Simulation summary

Within DFT (r2SCAN), Sr2Bi2O2Te3 (space group C2/m) is found to have a volume of 28.6 Å³/atom.
Within DFT (r2SCAN), SnSi2Ge6C (space group Cm) is found to have a bulk modulus of 81 GPa.
Cd substituting for Ag in K2AgSb (space group Cmcm) (1 in 8) was studied in hybrid DFT (HSE06) (remark: doubtful), where its net spin moment of the cell equals 0.500 μB and its largest spin moment on one atom equals 0.040 μB.
Within hybrid DFT (HSE06), a neutral O interstitial in ScAl3N4 (space group Amm2) (64-atom cell) is found to have a theoretical widest gap near the Fermi level of 3.888 eV and a theoretical gap between filled and empty levels of 3.888 eV.
Within r2SCAN+SOC, TaRu2 (space group I41/amd) (remark: doubtful: it includes the strain energy of another functional's geometry) is found to have an energy of formation of -0.27 eV/atom.
Within BLYP, the (0001) surface of MoPd2 (space group R-3m) (20.2 Å film) is found to have a density of states within about 0.2 eV of the Fermi level of 1.093 states/eV per atom.
Al3Sc6In2GaN12 (space group P-1) was studied in PET-OMat-S (machine-learned potential), where its volume equals 10.9 Å³/atom.
Within hybrid DFT (HSE06), the (10-10) facet of α-UO3 (space group P-3m1) (thickness t = 9.8 Å) is found to have an ionization energy of 8.26 eV.
A neutral vacancy on the O sublattice (5-fold site) in Ca5Bi3O12 (space group P-62m) (40-site supercell, all Δμ = 0 relative to the elemental phases) was studied in hybrid DFT (HSE06) (remark: doubtful: it includes the strain energy of another functional's geometry), where its defect formation energy equals 1.14 eV.
The (110) facet of VMo3 (space group Fm-3m) (thickness t = 8.7 Å) was studied in r2SCAN+SOC, where its surface energy equals 3.03 J/m2.
A neutral native Mo interstitial in MoO2Cl2 (space group Cc) (30-site supercell, all Δμ = 0 relative to the elemental phases) was studied in rVV10, where its defect formation energy equals 0.61 eV.
Within hybrid DFT (HSE06), the (100) facet of MgHg2S3 (space group Cmc21) (thickness t = 12.3 Å) is found to have an ionization energy of 6.61 eV.